* HfCu2 in P6/mmm, +0.75% biaxial strain in the (0001) plane: PBEsol lowest zone-center optical phonon frequency (negative if imaginary) 116.9 cm-1
* RbTaAs2 in I-42d: PET-MAD-S 1.6 (machine-learned potential) (remark: without LO-TO splitting) ω_max(Γ) 344 cm-1
* LiCaBN2 in I-4m2: PET-OMAD-S (machine-learned potential) bulk modulus B0 61 GPa
* TlVF6 in R-3m: PET-MAD-S 1.6 (machine-learned potential) lowest zone-center optical phonon frequency (negative if imaginary) -71.39 cm-1